Calculated properties

With HSE06 hybrid DFT, we obtain for CaYCdAg in F-43m a bulk modulus of 47 GPa.
Calculations on H₆InRuTl in P312 with HSE06 hybrid DFT yield a bulk modulus of 44 GPa.
Calculations on InLaMgSr in F4̄3m with DFT (PBEsol) yield a bulk modulus of 36 GPa.
Calculations on MgNY₂ in P6₃/mmc with PET-OMat-S (machine-learned potential) yield a bulk modulus of 56 GPa.
With HSE06 hybrid DFT, we obtain for Al₂As₅Ga₄Sb in P3m1 a bulk modulus of 68 GPa.
Calculations on CdHgMgSe₃ in P3m1 with DFT (PBEsol) yield a bulk modulus of 50 GPa.
Calculations on ordered BeSiP₁.₅As₀.₅ in C2 with DFT (PBEsol) yield a bulk modulus of 94 GPa.
With HSE06+D3(BJ), we obtain for Sn₂Te₆Zr in R3̄ a bulk modulus of 42 GPa.
Calculations on ordered Hf₀.₅Zr₁.₅CN in Cmmm with PET-OMAD-S (machine-learned potential) yield a bulk modulus of 233 GPa.
Calculations on ordered MgTe₀.₂₅S₀.₅Se₀.₂₅ in Pmm2 with DFT (PBEsol) yield a bulk modulus of 49 GPa.
With PET-OMAD-S (machine-learned potential), we obtain for AgAl₃Zr₄ in Pmmm a bulk modulus of 107 GPa.
Calculations on Pt₃Se₄Te₂ in C2/m with rVV10 yield a bulk modulus of 54 GPa.
With PET-OMAD-S (machine-learned potential), we obtain for N₅Ta₂TiV₂ in P3m1 a bulk modulus of 297 GPa.
With HSE06 hybrid DFT, we obtain for ScAgPdIn in F-43m a bulk modulus of 108 GPa.
Calculations on VCrPt4 in Pmmm with SevenNet-l3i5 (machine-learned potential) yield a bulk modulus of 235 GPa.
Calculations on Mg3Hf2ZrIr3Al3 in Imm2 with PET-OMAD-S (machine-learned potential) yield a bulk modulus of 143 GPa.
With DFT (PBEsol), we obtain for BeHgS₄Zn₂ in R3m a bulk modulus of 75 GPa.
Calculations on NbMoN2 in Pmc21 with DFT (PBEsol) yield a bulk modulus of 358 GPa.
Calculations on AgCl₆MnSc in P312 with DFT (PBEsol) yield a bulk modulus of 38 GPa.
Calculations on C₃NbTaW₂ in R3m with DFT (PBEsol) yield a bulk modulus of 314 GPa.
Calculations on GaSbZr₆ in Pm3̄ with PET-OMat-S (machine-learned potential) yield a bulk modulus of 95 GPa.
Calculations on HfN₆VW₄ in P3m1 with PET-OMat-S (machine-learned potential) (remark: not the ground state) yield a bulk modulus of 318 GPa.
Calculations on Cd₂NSnY in P4/mmm with PET-OMat-S (machine-learned potential) yield a bulk modulus of 70 GPa.
Calculations on PPd₅Sc in P4/mmm with SevenNet-l3i5 (machine-learned potential) yield a bulk modulus of 147 GPa.
Calculations on ordered Ta₀.₅Nb₀.₅Te in P6̄2m with MACE-MPA-0 (machine-learned potential) (remark: doubtful: it relaxed to a cell whose proportions differ from the given one's by over 8%) yield a bulk modulus of 150 GPa.
Calculations on AgCuHgSeSiTe₃ in P1 with DFT (PBEsol) yield a bulk modulus of 52 GPa.
Calculations on Sn7STe6 in R-3m with PET-OMAD-S (machine-learned potential) yield a bulk modulus of 45 GPa.
With PET-OMat-S (machine-learned potential), we obtain for Al₄Cu₂Fe in I4/mmm a bulk modulus of 107 GPa.
With DFT (PBEsol), we obtain for Ni₄PtTi in F4̄3m a bulk modulus of 236 GPa.
With PET-OMat-S (machine-learned potential), we obtain for Au5InSb in P4/mmm a bulk modulus of 88 GPa.
Calculations on As₂O₈SrZr in C2/m with MACE-MPA-0 (machine-learned potential) yield a bulk modulus of 54 GPa.
Calculations on ordered Sr₁.₅Ca₀.₅Si₀.₅Ge₀.₅O₄ in C2 with rigid-ion Morse (force field) yield a bulk modulus of 70 GPa.